Simulation summary

Formula	Space group	Case	Method	Result
C40 TaSi2	P6422	dilute Re solute	DFT (r2SCAN)	dissolution energy of rhenium -0.57 eV; E_sol(Re) at the solubility limit 0.59 eV; ΔV_rel(Re) -5.1 Å^3; binding energy of the rhenium–vacancy complex 0.41 eV
Hf5 N2	C2/c	dilute solid solution of rhenium	DFT (r2SCAN)	dissolution energy of rhenium 1.15 eV; E_sol(Re) at the solubility limit 1.91 eV; ΔV_rel(Re) -8.1 Å^3